PBE gives the (11-20) surface of hexagonal-diamond Ge in P63/mmc (12.2 Å film, hydrogen-capped) a γ (relative to bulk and molecular H2) of 0.320 J m⁻².

HSE06+D3(BJ) gives the (11-20) face of lithium indium telluride (LiInTe2) in P3m1 (4.5 Å thick film) a theoretical lowest direct band-gap energy E_dir of 3.012 eV. When bulk LiInTe2 (tetragonal, I-42d) is measured, the band gap is 1.5 eV (direct).

PBEsol predicts that the (10-10) face of ScCuSi (scandium copper silicide) in P-62m (5.5 Å thick film) has a DOS within ~0.2 eV of E_F of 0.496 states/eV per atom.

r2SCAN predicts that the (0001) face of A-type gadolinia (11.7 Å thick film) (remark: doubtful: it includes the strain energy of another functional's geometry) has a surface energy γ of 0.87 J m⁻².

PBEsol+U gives the (010) face of titanium orthosilicate (TiSiO4) in Cmmm (12.7 Å thick film) a theoretical band gap of 1.59 eV.

PW91 predicts that the (11-20) face of SiGe in R-3m (7.9 Å thick hydrogen-passivated film) has a γ (relative to bulk and molecular H2) of 0.222 J m⁻².

LDA predicts that the (110) face of zinc-blende aluminum phosphide (7.8 Å thick film) has an ionization potential of 6.13 eV.

r2SCAN predicts that the (100) face of Fe2CoNi intermetallic in Imm2 (7.4 Å thick film) has a theoretical band gap of 0.00 eV.